Calculated properties

When Er4(Te4O10)(SO4)4 (P-1, #2) is calculated with r²SCAN (remark: 4f levels left out), the energy above the convex hull is 0.0 meV per atom, the density is 5.09 g/cm³ and the formation enthalpy with spin-orbit coupling is -2.113 eV/atom.

We ran r²SCAN+rVV10 on Y6BiAs3Se2 (C2/m, #12) and found that its incompressibility is 79 GPa.

We ran r²SCAN on MnCu4In (P63mc, #186) and found that its EFG Vzz (Mn) is -1.04 ×10²¹ V/m², its EFG asymmetry parameter η at the Mn site is 0.00, its modulus of the manganese nuclear quadrupole coupling e²Qq/h is 8.33 MHz, its position of the highest-frequency peak in the manganese NQR spectrum is 2.50 MHz, its EFG Vzz (In) is -2.74 ×10²¹ V/m² and its EFG asymmetry parameter η at the In site is 0.00.

When Tl3AuO6 (P-1) is calculated with r²SCAN, the Au–O nearest-neighbor distance is 1.99 Å and the Tl–O nearest-neighbor distance is 2.18 Å.

When IrPtB (P21/m, #11) is calculated with r²SCAN, the unscreened Drude plasma frequency ħω_p is 6.63 eV, the minimum unscreened plasma energy over polarizations is 6.23 eV, the negative of the ratio of the real to the imaginary part of the permittivity at 633 nm is 0.61, the solar absorptance at zero transmittance is 30 %, the visible light transmittance of a 10 nm film is 27 % and the hyperbolic window width is 0.00 eV.

When YOAt (P4/nmm) is calculated with r²SCAN+rVV10, the electron DOS effective mass is 4.7 m_0, the electron effective density of states (Nc) at 300 K is 2.6e+20 cm^-3, the E_CB2 − E_CB1 is 0.00 eV, the valence-band hole effective mass is 0.55 m_0, the valence-band density-of-states effective mass is 3.2 m_0 and the effective DOS Nv (T = 300 K) is 1.4e+20 cm^-3.

We ran r²SCAN+rVV10 on CaLa2Y3Te6 (C2/m, #12) and found that its enthalpy of formation is -1.71 eV/atom.

We ran r²SCAN+rVV10 on CuNiMnSe3 (P21/m, #11) and found that its plasma energy ħω_p is 2.44 eV, its root-mean-square Fermi velocity is 3.14 ×10⁵ m/s, its ρλ is 27.9 ×10⁻¹⁶ Ω m², its minimum plasma frequency is 1.39 eV, its ωp,max is 3.57 eV and its ρ × λ (best axis) is 13.7 ×10⁻¹⁶ Ω m².

When Ac2SiCl2 (P-3m1) is calculated with r²SCAN+rVV10, the electron DOS effective mass is 1.0 m_0, the electron effective density of states (Nc) at 300 K is 2.5e+19 cm^-3, the E_CB2 − E_CB1 is 2.12 eV, the valence-band hole effective mass is 1.8 m_0, the valence-band density-of-states effective mass is 7.2 m_0 and the effective DOS Nv (T = 300 K) is 4.8e+20 cm^-3.

We ran r²SCAN+rVV10 on (NO2)AsF6 (C2/m, #12) and found that its average electron effective mass is 28.00 m_0.

We ran HSE on BiMgAtO6 (P312, #149) and found that its calculated smallest direct gap is 1.21 eV, its calculated band gap including spin-orbit coupling is 0.94 eV and its calculated direct band gap with SOC is 0.99 eV.

When Ba2MgAu4Ge3 (P-4m2, #115) is calculated with r²SCAN, the unscreened Drude plasma frequency ħω_p is 4.04 eV, the minimum unscreened plasma energy over polarizations is 3.41 eV, the lowest volume plasmon energy Ep is 11.52 eV, the solar absorptance at zero transmittance is 43 %, the visible light transmittance of a 10 nm film is 25 % and the hyperbolic window width is 0.00 eV.